Relaxed structures from a DFT study of these cases:
- a 2-atom Fe cluster on α-cristobalite SiO2(101) with 4.9 single silanols per nm²
- a single Fe adatom on α-cristobalite SiO2(101) with 4.9 single silanols per nm²
- a 3-atom Fe cluster on α-cristobalite SiO2(101) with 4.9 single silanols per nm²
- a 4-atom Fe cluster on α-cristobalite SiO2(101) with 4.9 single silanols per nm²
- a 5-atom Fe cluster on α-cristobalite SiO2(101) with 4.9 single silanols per nm²
- a 6-atom Fe cluster on α-cristobalite SiO2(101) with 4.9 single silanols per nm²

They can include metastable forms and reference structures, such as a clean host or a free molecule. Learned potentials proposed many of the starting structures, and made any amorphous part.

A slab (Fe5H16O64Si32, net moment 16 μB), relaxed in r2SCAN+rVV10 with the first 40 atoms held:
117
Lattice="12.8567 0 0 -2.0524 12.6918 0 0 0 26.8" pbc="T T F"
H 7.08 2.814 2
H 3.353 5.987 2
H -0.375 9.16 2
H 8.755 12.333 2
H 1.73 0.184 2.474
H 10.859 3.357 2.474
H 7.132 6.53 2.474
H 3.405 9.703 2.474
O 5.86 1.102 3.332
O 2.133 4.275 3.332
O 11.262 7.448 3.332
O 7.535 10.621 3.332
Si 6.589 2.542 3.355
Si 2.862 5.715 3.355
Si -0.866 8.888 3.355
Si 8.264 12.061 3.355
Si 2.254 0.294 3.843
O 9.267 0.518 3.774
Si 11.383 3.467 3.843
O 5.539 3.691 3.774
Si 7.656 6.64 3.843
O 1.812 6.864 3.774
Si 3.929 9.813 3.843
O 10.941 10.037 3.774
O 0 2.816 3.898
O 9.129 5.989 3.898
O 5.402 9.162 3.898
O 1.675 12.335 3.898
Si 5.232 0.017 4.345
O 2.383 1.84 4.29
Si 1.505 3.19 4.345
O 11.512 5.013 4.29
Si 10.634 6.363 4.345
O 7.785 8.186 4.29
Si 6.907 9.536 4.345
O 4.058 11.359 4.29
O 7.806 2.578 4.414
O 4.078 5.75 4.414
O 0.351 8.923 4.414
O 9.48 12.096 4.414
Si 9.104 1.72 4.841
Si 5.379 4.89 4.849
O 10.409 2.673 4.863
O 6.677 5.851 4.864
Si 1.652 8.064 4.857
O 2.952 9.023 4.865
Si 10.773 11.239 4.851
O -0.773 12.185 4.867
O 5.292 0.64 5.831
O 1.533 3.795 5.844
O 10.672 7.019 5.817
O 6.891 10.182 5.825
O 8.888 1.129 6.319
O 5.208 4.286 6.338
O 10.516 10.686 6.347
O 1.493 7.492 6.362
O 9.231 5.339 7.208
Si 4.638 0.419 7.283
O 0.123 2.144 7.325
Si 0.913 3.558 7.314
Si 10.01 6.755 7.26
O 5.481 8.562 7.321
Si 6.267 9.984 7.299
O 1.726 11.731 7.25
O 3.625 1.645 7.575
O 8.984 7.95 7.608
O -0.096 4.77 7.653
O 5.27 11.183 7.684
Si 9.419 1.35 7.828
Si 5.73 4.511 7.855
Si 1.953 7.706 7.906
Si 11.039 10.838 7.869
O 10.872 0.658 7.992
O -0.338 10.2 7.96
O 7.199 3.897 8.092
O 9.614 2.919 8.166
O 5.836 6.09 8.172
O 3.431 7.104 8.167
O 2.049 9.288 8.247
Si 8.751 4.271 8.336
Si 1.173 10.629 8.285
O -1.673 12.385 8.328
O 5.751 0.39 8.444
Si 12.383 1.071 8.377
O 2.088 3.565 8.43
O 11.172 6.76 8.383
Si 4.988 7.441 8.368
O 7.472 9.978 8.372
O 8.358 0.672 8.816
Si 3.441 2.736 8.755
O 4.686 3.766 8.841
Si -0.361 5.916 8.771
O 0.902 6.921 8.84
Si 8.748 9.073 8.752
O 10.05 10.028 8.856
Si 5.077 12.309 8.856
O 12.508 1.785 9.835
O 8.966 4.919 9.811
O 1.29 11.274 9.808
O 5.259 7.975 9.911
H 1.135 12.223 9.945
O 3.293 1.877 10.131
H 9.867 4.89 10.161
O -0.732 5.23 10.198
H 6.191 8.131 10.156
O 8.322 8.367 10.156
O 5.068 11.745 10.345
H 8.797 7.58 10.443
H -0.228 4.457 10.47
H 12.342 1.255 10.617
H 4.421 11.098 10.735
H 3.71 2.189 10.937
Fe 3.852 8.731 11.278
Fe 2.062 10.275 11.409
Fe 1.985 8.312 12.645
Fe 3.563 10.108 13.144
Fe 1.315 10.301 13.642

A slab (Fe5H16O64Si32, net moment 14 μB), relaxed in r2SCAN+rVV10 with the first 40 atoms held:
117
Lattice="12.8567 0 0 -2.0524 12.6918 0 0 0 26.8" pbc="T T F"
H 7.08 2.814 2
H 3.353 5.987 2
H -0.375 9.16 2
H 8.755 12.333 2
H 1.73 0.184 2.474
H 10.859 3.357 2.474
H 7.132 6.53 2.474
H 3.405 9.703 2.474
O 5.86 1.102 3.332
O 2.133 4.275 3.332
O 11.262 7.448 3.332
O 7.535 10.621 3.332
Si 6.589 2.542 3.355
Si 2.862 5.715 3.355
Si -0.866 8.888 3.355
Si 8.264 12.061 3.355
Si 2.254 0.294 3.843
O 9.267 0.518 3.774
Si 11.383 3.467 3.843
O 5.539 3.691 3.774
Si 7.656 6.64 3.843
O 1.812 6.864 3.774
Si 3.929 9.813 3.843
O 10.941 10.037 3.774
O 0 2.816 3.898
O 9.129 5.989 3.898
O 5.402 9.162 3.898
O 1.675 12.335 3.898
Si 5.232 0.017 4.345
O 2.383 1.84 4.29
Si 1.505 3.19 4.345
O 11.512 5.013 4.29
Si 10.634 6.363 4.345
O 7.785 8.186 4.29
Si 6.907 9.536 4.345
O 4.058 11.359 4.29
O 7.806 2.578 4.414
O 4.078 5.75 4.414
O 0.351 8.923 4.414
O 9.48 12.096 4.414
Si 5.374 4.887 4.848
Si 1.651 8.067 4.845
Si 9.101 1.717 4.853
O 10.403 2.675 4.864
O 6.679 5.843 4.865
O 2.955 9.018 4.867
Si 10.78 11.241 4.857
O -0.773 12.191 4.862
O 5.273 0.684 5.811
O 1.525 3.826 5.823
O 10.66 6.973 5.842
O 6.956 10.206 5.81
O 8.88 1.142 6.347
O 5.158 4.279 6.327
O 1.453 7.505 6.355
O 10.601 10.685 6.367
O -0.006 2.179 7.213
O 1.754 11.791 7.249
Si 4.634 0.505 7.281
Si 0.89 3.526 7.272
Si 10.069 6.746 7.321
O 5.658 8.491 7.275
Si 6.35 9.948 7.274
O 9.285 5.332 7.371
O -0.041 4.813 7.641
O 5.286 11.095 7.646
O 3.728 1.754 7.676
O 9.076 7.963 7.687
Si 5.697 4.475 7.834
Si 2.054 7.77 7.83
Si 9.409 1.301 7.87
Si -1.735 10.918 7.887
O 10.869 0.646 8.024
O 7.16 3.806 8.002
O 3.54 7.171 7.962
O -0.26 10.294 8.091
O 5.896 6.044 8.159
O 2.138 9.333 8.194
O 9.539 2.863 8.284
Si 1.278 10.696 8.336
O -1.626 12.48 8.273
O 5.819 0.419 8.378
Si 12.373 1.13 8.363
O 2.006 3.399 8.398
Si 8.675 4.221 8.377
O 11.28 6.775 8.406
Si 5.086 7.42 8.351
O 7.541 10.018 8.365
Si -0.235 5.949 8.754
Si 8.833 9.143 8.771
Si 5.053 12.241 8.771
O 8.395 0.519 8.856
O 4.652 3.808 8.888
O 1.039 6.978 8.869
O 10.12 10.107 8.872
Si 3.355 2.698 9.014
O 12.385 1.812 9.825
O 1.487 11.325 9.831
O 8.815 4.895 9.86
O 5.434 8.043 9.852
H 3.255 0.476 9.963
H 6.394 8.146 10.016
O 3.212 1.441 10.135
O 8.393 8.483 10.201
H 2.373 11.241 10.212
O 4.666 11.568 10.202
H 0.337 2.138 10.268
O -0.408 5.286 10.26
H 11.647 4.755 10.383
Fe 3.69 4.799 10.517
H 8.898 7.734 10.532
H 5.201 10.845 10.539
H 8.325 4.488 10.581
Fe 2.267 6.582 10.709
Fe 1.347 4.644 11.423
Fe 4.343 6.844 11.403
Fe 2.743 2.929 11.481

A slab (Fe5H16O64Si32, net moment 16 μB), relaxed in r2SCAN+rVV10 with the first 40 atoms held:
117
Lattice="12.8567 0 0 -2.0524 12.6918 0 0 0 26.8" pbc="T T F"
H 7.08 2.814 2
H 3.353 5.987 2
H -0.375 9.16 2
H 8.755 12.333 2
H 1.73 0.184 2.474
H 10.859 3.357 2.474
H 7.132 6.53 2.474
H 3.405 9.703 2.474
O 5.86 1.102 3.332
O 2.133 4.275 3.332
O 11.262 7.448 3.332
O 7.535 10.621 3.332
Si 6.589 2.542 3.355
Si 2.862 5.715 3.355
Si -0.866 8.888 3.355
Si 8.264 12.061 3.355
Si 2.254 0.294 3.843
O 9.267 0.518 3.774
Si 11.383 3.467 3.843
O 5.539 3.691 3.774
Si 7.656 6.64 3.843
O 1.812 6.864 3.774
Si 3.929 9.813 3.843
O 10.941 10.037 3.774
O 0 2.816 3.898
O 9.129 5.989 3.898
O 5.402 9.162 3.898
O 1.675 12.335 3.898
Si 5.232 0.017 4.345
O 2.383 1.84 4.29
Si 1.505 3.19 4.345
O 11.512 5.013 4.29
Si 10.634 6.363 4.345
O 7.785 8.186 4.29
Si 6.907 9.536 4.345
O 4.058 11.359 4.29
O 7.806 2.578 4.414
O 4.078 5.75 4.414
O 0.351 8.923 4.414
O 9.48 12.096 4.414
Si 10.778 11.239 4.841
Si 9.102 1.718 4.853
O 10.407 2.671 4.863
Si 5.378 4.892 4.852
O 6.679 5.849 4.862
Si 1.651 8.062 4.85
O 2.95 9.024 4.865
O -0.773 12.19 4.868
O 5.238 0.67 5.819
O 1.552 3.839 5.819
O 10.644 6.998 5.83
O 6.941 10.187 5.82
O 8.894 1.129 6.341
O 5.19 4.315 6.345
O 1.465 7.479 6.345
O 10.592 10.638 6.337
Si 4.621 0.484 7.292
O 0.05 2.266 7.261
Si 0.902 3.642 7.278
Si 10.05 6.803 7.318
O 5.524 8.54 7.271
Si 6.301 9.958 7.279
O 1.797 11.746 7.333
O 9.262 5.396 7.378
O 3.599 1.676 7.64
O -0.08 4.879 7.598
O 5.284 11.162 7.625
O 9.076 8.056 7.652
Si -1.72 10.937 7.821
Si 9.431 1.34 7.857
Si 5.722 4.525 7.862
Si 2.001 7.688 7.859
O 10.902 0.688 8.016
O 7.186 3.878 8.045
O 3.474 7.072 8.056
O -0.275 10.264 8.069
O -1.589 12.507 8.13
O 9.575 2.907 8.207
O 5.873 6.096 8.218
O 2.129 9.269 8.192
Si 12.419 1.157 8.326
Si 1.273 10.613 8.344
O 5.819 0.504 8.371
O 2.058 3.63 8.405
Si 8.711 4.263 8.409
O 11.251 6.864 8.395
Si 5.012 7.45 8.361
O 7.481 9.989 8.389
Si 3.397 2.804 8.803
O 4.671 3.795 8.843
Si -0.31 5.973 8.772
Si 8.804 9.159 8.796
Si 5.057 12.305 8.754
O 8.411 0.567 8.852
O 0.976 6.956 8.866
O 10.057 10.261 8.874
O -0.21 1.789 9.8
O 5.183 8.089 9.848
O 8.785 4.794 9.931
O 1.444 11.167 9.902
O -0.661 5.251 10.18
O 8.639 8.447 10.229
H 2.354 11.381 10.176
O 4.627 11.61 10.165
O 3.263 2.143 10.268
H 9.64 5.045 10.295
H 5.979 7.846 10.331
H -0.248 4.404 10.377
H 12.672 1.124 10.532
H 2.449 1.678 10.498
H 5.112 10.831 10.455
Fe 10.427 11.089 10.761
H 8.928 8.966 11.014
Fe -0.141 11.34 11.274
Fe -1.575 10.013 12.627
Fe -1.775 12.406 12.559
Fe 9.172 11.03 12.71

A slab (Fe5H16O64Si32, net moment 16 μB), relaxed in r2SCAN+rVV10 with the first 40 atoms held:
117
Lattice="12.8567 0 0 -2.0524 12.6918 0 0 0 26.8" pbc="T T F"
H 7.08 2.814 2
H 3.353 5.987 2
H -0.375 9.16 2
H 8.755 12.333 2
H 1.73 0.184 2.474
H 10.859 3.357 2.474
H 7.132 6.53 2.474
H 3.405 9.703 2.474
O 5.86 1.102 3.332
O 2.133 4.275 3.332
O 11.262 7.448 3.332
O 7.535 10.621 3.332
Si 6.589 2.542 3.355
Si 2.862 5.715 3.355
Si -0.866 8.888 3.355
Si 8.264 12.061 3.355
Si 2.254 0.294 3.843
O 9.267 0.518 3.774
Si 11.383 3.467 3.843
O 5.539 3.691 3.774
Si 7.656 6.64 3.843
O 1.812 6.864 3.774
Si 3.929 9.813 3.843
O 10.941 10.037 3.774
O 0 2.816 3.898
O 9.129 5.989 3.898
O 5.402 9.162 3.898
O 1.675 12.335 3.898
Si 5.232 0.017 4.345
O 2.383 1.84 4.29
Si 1.505 3.19 4.345
O 11.512 5.013 4.29
Si 10.634 6.363 4.345
O 7.785 8.186 4.29
Si 6.907 9.536 4.345
O 4.058 11.359 4.29
O 7.806 2.578 4.414
O 4.078 5.75 4.414
O 0.351 8.923 4.414
O 9.48 12.096 4.414
Si 9.095 1.719 4.843
O 10.411 2.66 4.87
Si 5.382 4.894 4.851
O 6.681 5.851 4.863
Si 1.65 8.064 4.861
O 2.953 9.02 4.862
Si 10.779 11.24 4.859
O -0.774 12.195 4.865
O 5.253 0.658 5.826
O 1.542 3.8 5.835
O 10.67 6.991 5.829
O 6.945 10.178 5.822
O 8.784 1.145 6.319
O 5.228 4.317 6.353
O 1.463 7.503 6.365
O 10.591 10.717 6.38
O 9.299 5.26 7.244
O 5.51 8.466 7.201
O 1.806 11.63 7.231
Si 4.625 0.362 7.276
O 0.107 2.136 7.288
Si 0.891 3.564 7.287
Si 10.049 6.7 7.288
Si 6.285 9.886 7.259
O -0.125 4.758 7.62
O 8.997 7.88 7.637
O 5.25 11.071 7.615
O 3.587 1.542 7.665
O 10.828 0.608 7.825
Si 9.356 1.276 7.819
Si 5.734 4.523 7.88
Si 1.94 7.67 7.909
Si 11.056 10.867 7.926
O 7.203 3.909 8.132
O 3.432 7.082 8.108
O -0.31 10.303 8.133
Si 12.293 1.07 8.296
O 9.554 2.819 8.262
O 5.82 6.081 8.28
O 2.038 9.232 8.327
O 5.796 0.394 8.388
O 2.076 3.553 8.393
Si 8.764 4.232 8.385
O 11.205 6.728 8.409
Si 4.976 7.455 8.359
O 7.449 9.891 8.381
Si 1.244 10.632 8.389
O -1.741 12.421 8.414
Si 3.418 2.735 8.736
O 8.381 0.481 8.833
O 4.679 3.726 8.815
Si -0.349 5.839 8.834
Si 8.76 9.022 8.76
O 10.033 10.018 8.842
Si 5.04 12.194 8.762
O 0.927 6.853 8.857
H 11.982 2.755 9.747
O 12.181 1.799 9.78
O 5.192 8.175 9.807
O 1.449 11.378 9.826
O 9.015 4.885 9.851
O 3.238 2.057 10.236
H 9.928 4.877 10.178
O -0.643 5.064 10.19
H 6.083 8.101 10.177
O 8.39 8.34 10.19
H 2.33 11.314 10.219
O 4.687 11.482 10.18
H 3.239 1.088 10.286
H 5.006 10.583 10.317
H 8.825 7.513 10.42
Fe 0.35 4.308 11.605
Fe -0.059 1.91 11.797
Fe 2.165 2.769 11.874
H 1.741 4.262 12.733
Fe 1.56 0.987 13.238
Fe 0.593 3.103 13.631

A slab (Fe5H16O64Si32, net moment 14 μB), relaxed in PBEsol with the first 40 atoms held:
117
Lattice="12.8567 0 0 -2.0524 12.6918 0 0 0 26.8" pbc="T T F"
H 7.08 2.814 2
H 3.353 5.987 2
H -0.375 9.16 2
H 8.755 12.333 2
H 1.73 0.184 2.474
H 10.859 3.357 2.474
H 7.132 6.53 2.474
H 3.405 9.703 2.474
O 5.86 1.102 3.332
O 2.133 4.275 3.332
O 11.262 7.448 3.332
O 7.535 10.621 3.332
Si 6.589 2.542 3.355
Si 2.862 5.715 3.355
Si -0.866 8.888 3.355
Si 8.264 12.061 3.355
Si 2.254 0.294 3.843
O 9.267 0.518 3.774
Si 11.383 3.467 3.843
O 5.539 3.691 3.774
Si 7.656 6.64 3.843
O 1.812 6.864 3.774
Si 3.929 9.813 3.843
O 10.941 10.037 3.774
O 0 2.816 3.898
O 9.129 5.989 3.898
O 5.402 9.162 3.898
O 1.675 12.335 3.898
Si 5.232 0.017 4.345
O 2.383 1.84 4.29
Si 1.505 3.19 4.345
O 11.512 5.013 4.29
Si 10.634 6.363 4.345
O 7.785 8.186 4.29
Si 6.907 9.536 4.345
O 4.058 11.359 4.29
O 7.806 2.578 4.414
O 4.078 5.75 4.414
O 0.351 8.923 4.414
O 9.48 12.096 4.414
Si 9.103 1.718 4.872
O 10.411 2.676 4.881
Si 5.374 4.887 4.858
O 6.687 5.842 4.882
Si 1.653 8.067 4.855
O 2.962 9.018 4.885
Si 10.783 11.24 4.878
O -0.764 12.191 4.879
O 5.258 0.692 5.817
O 1.559 3.823 5.826
O 6.942 10.177 5.83
O 10.681 6.951 5.863
O 5.126 4.291 6.344
O 8.893 1.174 6.392
O 1.431 7.515 6.372
O 10.616 10.723 6.418
O 0.01 2.136 7.18
Si 4.622 0.49 7.293
Si 0.898 3.497 7.261
Si 6.363 9.913 7.315
O 1.78 11.746 7.25
O 9.3 5.316 7.412
Si 10.112 6.72 7.359
O 5.702 8.444 7.386
O -0.069 4.774 7.592
O 3.677 1.709 7.714
O 9.124 7.953 7.715
O 5.278 11.058 7.676
Si 9.388 1.321 7.938
Si 5.687 4.452 7.852
O 3.551 7.173 7.936
Si 2.049 7.755 7.851
O 7.158 3.777 7.963
Si -1.743 10.939 7.962
O 10.862 0.689 8.123
O -0.259 10.332 8.196
O 5.891 6.006 8.258
O 2.114 9.308 8.282
O 5.826 0.436 8.382
Si 12.379 1.173 8.408
O 9.509 2.87 8.421
O 1.99 3.401 8.423
Si 8.64 4.239 8.432
O 7.58 10.045 8.382
Si 1.296 10.706 8.397
O -1.65 12.497 8.403
O 11.317 6.734 8.465
Si 5.075 7.388 8.471
Si -0.216 5.848 8.783
Si 8.841 9.121 8.807
Si 5.034 12.216 8.79
O 8.386 0.487 8.91
O 4.675 3.728 8.913
O 1.066 6.899 8.891
O 10.127 10.095 8.947
Si 3.316 2.655 9.069
O 12.461 1.999 9.819
O 8.669 4.976 9.894
O 1.588 11.379 9.872
H 3.26 0.397 10.038
O 5.447 8.032 9.973
H -0.579 4.118 10.141
H 6.43 8.169 10.098
O 3.099 1.376 10.172
O -0.313 5.064 10.235
O 8.347 8.419 10.214
H 2.533 11.348 10.156
O 4.576 11.533 10.213
H 0.47 2.118 10.287
H 8.738 7.549 10.416
Fe 3.812 4.703 10.48
Fe 2.4 6.542 10.491
H 5.005 10.697 10.471
H 8.247 4.513 10.636
Fe 4.312 6.72 11.424
Fe 2.822 2.924 11.462
Fe 1.6 4.73 11.515

A slab (Fe5H16O64Si32, net moment 14 μB), relaxed in rev-vdW-DF2 with the first 40 atoms held:
117
Lattice="12.8567 0 0 -2.0524 12.6918 0 0 0 26.8" pbc="T T F"
H 7.08 2.814 2
H 3.353 5.987 2
H -0.375 9.16 2
H 8.755 12.333 2
H 1.73 0.184 2.474
H 10.859 3.357 2.474
H 7.132 6.53 2.474
H 3.405 9.703 2.474
O 5.86 1.102 3.332
O 2.133 4.275 3.332
O 11.262 7.448 3.332
O 7.535 10.621 3.332
Si 6.589 2.542 3.355
Si 2.862 5.715 3.355
Si -0.866 8.888 3.355
Si 8.264 12.061 3.355
Si 2.254 0.294 3.843
O 9.267 0.518 3.774
Si 11.383 3.467 3.843
O 5.539 3.691 3.774
Si 7.656 6.64 3.843
O 1.812 6.864 3.774
Si 3.929 9.813 3.843
O 10.941 10.037 3.774
O 0 2.816 3.898
O 9.129 5.989 3.898
O 5.402 9.162 3.898
O 1.675 12.335 3.898
Si 5.232 0.017 4.345
O 2.383 1.84 4.29
Si 1.505 3.19 4.345
O 11.512 5.013 4.29
Si 10.634 6.363 4.345
O 7.785 8.186 4.29
Si 6.907 9.536 4.345
O 4.058 11.359 4.29
O 7.806 2.578 4.414
O 4.078 5.75 4.414
O 0.351 8.923 4.414
O 9.48 12.096 4.414
Si 9.099 1.713 4.872
O 10.414 2.67 4.894
Si 5.375 4.887 4.863
O 6.689 5.843 4.89
Si 1.656 8.065 4.862
O 2.963 9.025 4.891
Si 10.778 11.234 4.873
O -0.766 12.189 4.892
O 5.228 0.682 5.839
O 1.558 3.821 5.836
O 6.977 10.194 5.826
O 10.689 6.934 5.879
O 5.133 4.289 6.349
O 8.831 1.138 6.37
O 1.47 7.489 6.37
O 10.564 10.641 6.375
O 0.104 2.074 7.197
O 5.602 8.424 7.202
Si 4.632 0.442 7.335
Si 0.902 3.493 7.279
O 9.268 5.232 7.338
Si 6.334 9.876 7.274
O 1.787 11.696 7.277
Si 10.068 6.65 7.352
O -0.148 4.709 7.61
O 5.253 11.023 7.64
O 9.048 7.86 7.71
O 3.682 1.639 7.836
Si 9.389 1.246 7.898
Si 5.688 4.465 7.862
Si 2.028 7.695 7.885
Si 11.094 10.82 7.908
O 10.872 0.605 7.962
O 7.14 3.744 8.005
O 3.504 7.053 8.076
O -0.275 10.188 8.072
Si 12.382 1.057 8.342
O 5.922 6.032 8.25
O 2.148 9.261 8.304
O -1.644 12.38 8.335
O 5.842 0.383 8.423
O 9.523 2.794 8.391
Si 8.656 4.168 8.405
Si 5.061 7.403 8.357
O 7.499 9.907 8.408
Si 1.257 10.62 8.377
O 2.004 3.521 8.452
O 11.218 6.623 8.527
Si -0.235 5.836 8.77
O 0.985 6.896 8.849
Si 8.801 9.026 8.82
Si 5.053 12.144 8.806
O 8.419 0.411 8.903
O 4.633 3.779 8.889
O 10.094 10.006 8.904
Si 3.23 2.618 9.122
O 12.403 1.798 9.806
O 5.254 8.115 9.833
H 2.595 0.409 9.931
O 8.763 4.909 9.871
O 1.354 11.303 9.876
O 2.298 1.349 9.993
H 0.444 1.71 10.208
H 6.163 8.063 10.198
O 4.672 11.419 10.226
H -0.552 4.177 10.282
O -0.13 5.064 10.258
O 8.399 8.35 10.262
H 4.964 10.496 10.339
H 2.249 11.343 10.267
H 8.838 7.512 10.487
H 8.455 4.407 10.642
Fe 4.132 4.123 10.749
Fe 1.808 4.819 11.168
Fe 2.704 2.668 11.591
Fe 3.634 6.17 11.637
Fe 3.172 4.446 13.008

A slab (Fe5H16O64Si32, net moment 16 μB), relaxed in PBEsol with the first 40 atoms held:
117
Lattice="12.8567 0 0 -2.0524 12.6918 0 0 0 26.8" pbc="T T F"
H 7.08 2.814 2
H 3.353 5.987 2
H -0.375 9.16 2
H 8.755 12.333 2
H 1.73 0.184 2.474
H 10.859 3.357 2.474
H 7.132 6.53 2.474
H 3.405 9.703 2.474
O 5.86 1.102 3.332
O 2.133 4.275 3.332
O 11.262 7.448 3.332
O 7.535 10.621 3.332
Si 6.589 2.542 3.355
Si 2.862 5.715 3.355
Si -0.866 8.888 3.355
Si 8.264 12.061 3.355
Si 2.254 0.294 3.843
O 9.267 0.518 3.774
Si 11.383 3.467 3.843
O 5.539 3.691 3.774
Si 7.656 6.64 3.843
O 1.812 6.864 3.774
Si 3.929 9.813 3.843
O 10.941 10.037 3.774
O 0 2.816 3.898
O 9.129 5.989 3.898
O 5.402 9.162 3.898
O 1.675 12.335 3.898
Si 5.232 0.017 4.345
O 2.383 1.84 4.29
Si 1.505 3.19 4.345
O 11.512 5.013 4.29
Si 10.634 6.363 4.345
O 7.785 8.186 4.29
Si 6.907 9.536 4.345
O 4.058 11.359 4.29
O 7.806 2.578 4.414
O 4.078 5.75 4.414
O 0.351 8.923 4.414
O 9.48 12.096 4.414
Si 9.103 1.715 4.866
O 10.412 2.671 4.88
Si 5.382 4.891 4.866
O 6.686 5.853 4.878
Si 1.655 8.062 4.865
O 2.957 9.026 4.881
Si 10.782 11.237 4.855
O -0.767 12.192 4.884
O 5.233 0.675 5.826
O 1.56 3.824 5.834
O 10.628 6.993 5.846
O 6.948 10.188 5.827
O 8.882 1.128 6.362
O 5.205 4.331 6.376
O 1.471 7.487 6.373
O 10.604 10.636 6.36
Si 4.619 0.493 7.309
O 0.005 2.288 7.296
Si 0.897 3.644 7.297
Si 10.049 6.8 7.349
O 5.524 8.529 7.275
Si 6.3 9.953 7.288
O 9.257 5.389 7.42
O 1.798 11.748 7.357
O -0.073 4.905 7.589
O 5.265 11.155 7.623
O 3.592 1.688 7.659
O 9.073 8.057 7.705
Si 9.417 1.326 7.889
Si 5.72 4.542 7.91
Si 1.999 7.697 7.9
Si -1.711 10.958 7.851
O 10.891 0.664 8.045
O 7.18 3.884 8.13
O 3.474 7.076 8.118
O -0.27 10.273 8.13
O -1.569 12.535 8.134
O 2.137 9.279 8.244
O 9.57 2.894 8.253
O 5.882 6.113 8.285
O 5.827 0.533 8.385
Si 12.403 1.162 8.367
O 2.039 3.629 8.445
O 11.257 6.877 8.427
Si 5.015 7.473 8.409
O 7.473 10.002 8.411
Si 1.283 10.633 8.403
Si 8.717 4.262 8.477
Si 3.388 2.803 8.842
Si -0.309 5.967 8.797
Si 8.798 9.173 8.845
Si 5.037 12.287 8.771
O 8.404 0.539 8.896
O 4.653 3.816 8.885
O 0.975 6.96 8.918
O 10.055 10.284 8.91
O -0.23 1.774 9.858
O 5.197 8.155 9.886
O 8.842 4.788 10.004
O 1.488 11.196 9.958
O -0.671 5.211 10.195
H 2.426 11.396 10.204
O 4.56 11.56 10.164
O 3.268 2.15 10.318
H -0.296 4.322 10.337
H 9.735 5.003 10.33
H 6.047 7.981 10.33
O 8.609 8.515 10.307
H 4.958 10.692 10.361
H 2.462 1.642 10.541
H -0.166 1.065 10.567
Fe 10.461 11.037 10.772
H 8.982 9.043 11.081
Fe -0.118 11.294 11.327
Fe -1.485 9.857 12.516
Fe -1.754 12.378 12.484
Fe 9.377 10.913 12.812

A slab (Fe5H16O64Si32, net moment 16 μB), relaxed in rev-vdW-DF2 with the first 40 atoms held:
117
Lattice="12.8567 0 0 -2.0524 12.6918 0 0 0 26.8" pbc="T T F"
H 7.08 2.814 2
H 3.353 5.987 2
H -0.375 9.16 2
H 8.755 12.333 2
H 1.73 0.184 2.474
H 10.859 3.357 2.474
H 7.132 6.53 2.474
H 3.405 9.703 2.474
O 5.86 1.102 3.332
O 2.133 4.275 3.332
O 11.262 7.448 3.332
O 7.535 10.621 3.332
Si 6.589 2.542 3.355
Si 2.862 5.715 3.355
Si -0.866 8.888 3.355
Si 8.264 12.061 3.355
Si 2.254 0.294 3.843
O 9.267 0.518 3.774
Si 11.383 3.467 3.843
O 5.539 3.691 3.774
Si 7.656 6.64 3.843
O 1.812 6.864 3.774
Si 3.929 9.813 3.843
O 10.941 10.037 3.774
O 0 2.816 3.898
O 9.129 5.989 3.898
O 5.402 9.162 3.898
O 1.675 12.335 3.898
Si 5.232 0.017 4.345
O 2.383 1.84 4.29
Si 1.505 3.19 4.345
O 11.512 5.013 4.29
Si 10.634 6.363 4.345
O 7.785 8.186 4.29
Si 6.907 9.536 4.345
O 4.058 11.359 4.29
O 7.806 2.578 4.414
O 4.078 5.75 4.414
O 0.351 8.923 4.414
O 9.48 12.096 4.414
Si 9.102 1.713 4.872
O 10.414 2.672 4.89
Si 5.38 4.889 4.87
O 6.688 5.851 4.889
Si 1.653 8.059 4.87
O 2.958 9.025 4.891
Si 10.78 11.234 4.861
O -0.766 12.191 4.894
O 5.233 0.68 5.829
O 1.555 3.839 5.834
O 10.641 7.005 5.842
O 6.944 10.196 5.83
O 8.877 1.115 6.366
O 5.187 4.303 6.371
O 1.457 7.467 6.373
O 10.592 10.621 6.364
Si 4.612 0.482 7.311
O 0.045 2.251 7.287
Si 0.896 3.639 7.3
Si 10.045 6.797 7.338
O 5.529 8.521 7.278
Si 6.294 9.955 7.293
O 1.801 11.726 7.346
O 9.277 5.366 7.396
O -0.102 4.88 7.612
O 5.251 11.153 7.634
O 3.571 1.67 7.666
O 9.038 8.038 7.676
Si 9.436 1.307 7.888
Si 5.736 4.51 7.896
Si 2.013 7.668 7.895
Si -1.706 10.914 7.858
O 10.909 0.628 8.023
O 7.2 3.836 8.071
O 3.488 7.025 8.079
O -0.26 10.224 8.117
O 2.169 9.254 8.233
O -1.552 12.492 8.168
O 9.61 2.878 8.252
O 5.916 6.087 8.257
O 5.819 0.527 8.397
Si 12.422 1.13 8.358
O 2.049 3.643 8.445
O 11.249 6.888 8.427
Si 5.027 7.436 8.395
O 7.473 10.009 8.417
Si 1.295 10.601 8.395
Si 8.729 4.238 8.45
Si 3.39 2.799 8.847
Si -0.321 5.967 8.809
Si 8.784 9.144 8.836
Si 5.039 12.29 8.787
O 8.416 0.534 8.901
O 4.677 3.789 8.889
O 0.983 6.939 8.918
O 10.064 10.231 8.919
O -0.236 1.769 9.849
O 5.188 8.094 9.888
O 8.797 4.781 9.98
O 1.481 11.167 9.952
O -0.695 5.233 10.22
H 2.411 11.36 10.218
O 4.579 11.579 10.197
O 3.259 2.145 10.327
H 9.669 5.014 10.347
O 8.586 8.438 10.282
H -0.294 4.365 10.403
H 6.011 7.88 10.363
H 5.033 10.759 10.459
H 12.618 1.1 10.586
H 2.445 1.659 10.556
Fe 10.461 10.954 10.838
H 8.916 8.938 11.082
Fe -0.109 11.201 11.435
Fe -1.504 9.756 12.608
Fe -1.773 12.327 12.55
Fe 9.338 10.847 12.882
